r2SCAN+rVV10 gives C14H9BrN4O in C2/m an average QTAIM charge of C of 0.33 e, an average QTAIM charge of H of 0.09 e, an average QTAIM charge of O of -1.20 e, an average QTAIM charge of N of -1.04 e and an average QTAIM charge of Br of -0.01 e.
r2SCAN+rVV10 gives C11H20N2O4 in P-1 a single-crystal elastic constant C45 of -0.2 GPa, a single-crystal elastic constant C46 of 0.0 GPa and a single-crystal elastic constant C56 of 1.0 GPa.